DFT results

compound	symmetry	system	functional	remark	result
trigonal Zn3SSeTe	P3m1, no. 156	-	PBEsol	doubtful: the gap is so narrow that the bands may be inverted	hole conductivity effective mass (directional harmonic mean) 0.179 m₀
monoclinic Na4SeS5	Cm, no. 8	-	PBEsol	doubtful	hole conductivity effective mass (directional harmonic mean) 1.159 m₀
triclinic Si2GeN4	P1, no. 1	-	LDA	-	hole conductivity effective mass (directional harmonic mean) 1.458 m₀; E_mix (ref. Ge3N4 and Si3N4, both P31c) 3.519 meV per atom
rhombohedral NbTa3Li4O12	R3, no. 146	-	optB88-vdW	-	hole conductivity effective mass (directional harmonic mean) 2.923 m₀
BaSrHfPbO6	Pmmm	-	PBEsol	doubtful	hole conductivity effective mass (directional harmonic mean) 1.148 m₀
tetragonal BiSi2TaO8	I-4m2, no. 119	-	PBE	-	hole conductivity effective mass (directional harmonic mean) 0.595 m₀; VRH shear modulus G 76.55 GPa; Hill-averaged Young's modulus 202.0 GPa; C11 338.7 GPa; C12 51.38 GPa
rhombohedral GaInS2	R3m, no. 160	-	r2SCAN+D3(BJ)	-	hole conductivity effective mass (directional harmonic mean) 0.351 m₀
monoclinic AlGaInN3	Cm, no. 8	-	LAK	-	hole conductivity effective mass (directional harmonic mean) 0.632 m₀
trigonal bismuth telluride iodide (BiTeI)	P3m1, no. 156	2D slab, 2 layers thick	PBE+D3(BJ)	-	hole conductivity effective mass (directional harmonic mean) 0.753 m₀
orthorhombic Al2InN3	Cmc2_1, no. 36	-	r2SCAN+D3(BJ)	-	hole conductivity effective mass (directional harmonic mean) 0.677 m₀
monoclinic gallium(II) selenide (GaSe)	C2/m, no. 12	2D slab, 1-layer-thick film	r2SCAN+D3(BJ)	-	hole conductivity effective mass (directional harmonic mean) 0.889 m₀
half-Heusler PtHfGe	-	-	AM05	-	hole conductivity effective mass (directional harmonic mean) 0.326 m₀
monoclinic Al3GaB2As5P	Cm, no. 8	-	r2SCAN+rVV10	-	hole conductivity effective mass (directional harmonic mean) 0.257 m₀
rhombohedral ScLuY2O6	R3, no. 146	-	r2SCAN	doubtful	hole conductivity effective mass (directional harmonic mean) 2.748 m₀
BiOBr	Pnma	-	PBEsol	-	hole conductivity effective mass (directional harmonic mean) 1.058 m₀
monoclinic Cd5PbS5Te	Cm, no. 8	-	PBEsol	doubtful	hole conductivity effective mass (directional harmonic mean) 0.695 m₀